Calculated properties

[LDA on r2SCAN+rVV10 geometries] free-standing Hf₀.₅Zr₀.₅O₂ slab (parent phase: polar orthorhombic Pca21, orientation: (011), cation layers: 8), [001] polar axis, alternating Hf/Zr cation planes, OH⁻ adsorption on the positive face and H⁺ adsorption on the negative face, 1 of each per 75 Å² (1×2) cell (remark: not checked against measurements; includes the effect of the field from its faces' net charge): surface excess energy per unit area relative to the parent crystal and gaseous H₂O at 0 K, averaged over both sides = 1.558 J m-2, energy measured from the monoclinic (P21/c) bulk and a reservoir of free H₂O at 0 K = 498.9 meV per cation
[r2SCAN on r2SCAN+rVV10 geometries] free-standing ZrO₂ slab (parent phase: polar orthorhombic Pca21, orientation: (001), cation layers: 6), polar direction [001], H₂O taken up on top and bottom (4 each per 27 Å² cell), faces identified by the polarization of the freshly cut slab (remark: not checked against measurements; the film left that phase as it relaxed, and what it became depends on the search): surface excess energy per unit area relative to the parent crystal and gaseous H₂O at 0 K, averaged over both sides = -0.984 J m-2, energy measured from the monoclinic (P21/c) bulk and a reservoir of free H₂O at 0 K = -223.2 meV per cation